r2SCAN gives LaCoGeSi (P21/m) a cell volume per atom of 18 Å³ per atom.
r2SCAN gives NbVSb₄ (No. 8) a cell volume per atom of 22 Å³ per atom.